GeSi3Te4Ti4 (I-42m) by AM05 (remark: doubtful: it includes the strain energy of another functional's geometry) -> energy of formation -0.68 eV/atom
NaSr2O6I (R-3) by r²SCAN+D4 -> energy of formation -2.06 eV/atom